Q: What does DFT-r2SCAN give for orthorhombic PdKCs (Pnma, No. 62)?
A: The net magnetization is 0.00 μ_B/atom.

Q: What does r²SCAN+U give for orthorhombic MoY3O7 (C2221, No. 20) (remark: the magnetic order is undecided)?
A: The net magnetization is 0.09 μ_B/atom.

Task: estimate the DFT-r2SCAN result for tetragonal Cu12Ni4Tb7CsSi14As2 (P4/mmm, No. 123) (remark: 4f moments left out).
Answer: net magnetization 0.00 μ_B/atom

Task: estimate the DFT-r2SCAN result for triclinic ordered CuW0.5Mo0.5O4 (P-1, No. 2).
Answer: net magnetization 0.00 μ_B/atom